DFT results

monoclinic Sr2VO3 (C2/m, monoclinic) | AM05 (remark: doubtful: it includes the strain energy of another functional's geometry) | enthalpy of formation -2.46 eV/atom
tetragonal ordered TiVSi0.5Ge0.5 (I4mm, tetragonal) | GAM | enthalpy of formation -0.68 eV/atom
tetragonal La2Ni4AuSi3 (P-4m2, tetragonal) | r2SCAN | enthalpy of formation -0.66 eV/atom
tetragonal Fe7Pb (I4/mmm, tetragonal) | r2SCAN (remark: doubtful: it includes the strain energy of another functional's geometry) | enthalpy of formation 0.20 eV/atom
rhombohedral In4AlNSb4 (R3m, rhombohedral) | HSE06 (remark: doubtful: it includes the strain energy of another functional's geometry) | enthalpy of formation -0.03 eV/atom
cubic Ti2MoRh (Fm-3m, cubic) | r2SCAN | enthalpy of formation -0.55 eV/atom
triclinic Au8In2Bi (P-1, triclinic) | LAK (remark: doubtful: it includes the strain energy of another functional's geometry) | enthalpy of formation 0.00 eV/atom
PtNi4 (I4/mmm) | r²SCAN+rVV10 | enthalpy of formation 0.00 eV/atom
tetragonal HfVO4 (I-4m2, tetragonal) | LDA (remark: doubtful: it includes the strain energy of another functional's geometry) | enthalpy of formation -3.23 eV/atom
orthorhombic AgAu5Cu (Imm2, orthorhombic) | r2SCAN | enthalpy of formation -0.03 eV/atom
tetragonal FeIr2Ga3 (P4/mmm, tetragonal) | LDA | enthalpy of formation -0.35 eV/atom
MnSnPAs (I212121) | r2SCAN (remark: not the ground state; doubtful: it includes the strain energy of another functional's geometry) | enthalpy of formation -0.09 eV/atom
CaCuO2 (P4/mmm) | r2SCAN | enthalpy of formation -2.02 eV/atom
Heusler Mn2VAl (Fm-3m) | vdW-DF-cx (remark: doubtful: it includes the strain energy of another functional's geometry) | enthalpy of formation -0.33 eV/atom
hexagonal CaPdAs (P-6m2, hexagonal) | RPA@r²SCAN | enthalpy of formation -0.97 eV/atom
orthorhombic BeAg2GeTe4 (Ama2, orthorhombic) | PET-MAD-S 1.6 (machine-learned potential) | enthalpy of formation -0.16 eV/atom
hexagonal tungsten phosphide (WP) (P63/mmc, hexagonal) | MS1 | enthalpy of formation 0.47 eV/atom
Hf3Zr2TiPd6 (Cmm2) | PET-MAD-S 1.6 (machine-learned potential) | enthalpy of formation -0.59 eV/atom
monoclinic Lu3GeS2 (C2/c, monoclinic) | MACE-MPA-0 (machine-learned potential) | enthalpy of formation -1.59 eV/atom
monoclinic Ca2CrNbO6 (C2/m, monoclinic) | PBEsol | enthalpy of formation -2.81 eV/atom
tetragonal RuCo4Al5 (P4/mmm, tetragonal) | LDA (remark: doubtful: it includes the strain energy of another functional's geometry) | enthalpy of formation -0.65 eV/atom
monoclinic ordered Cd0.6Zn0.4Se0.6Te0.2S0.2 (Cm, monoclinic) | LDA (remark: doubtful: it includes the strain energy of another functional's geometry) | enthalpy of formation -0.53 eV/atom
trigonal Hf2CN4 (P-3m1, trigonal) | r2SCAN | enthalpy of formation -1.31 eV/atom
hexagonal Mn2C (P63/mmc, hexagonal) | optB88-vdW | enthalpy of formation -0.12 eV/atom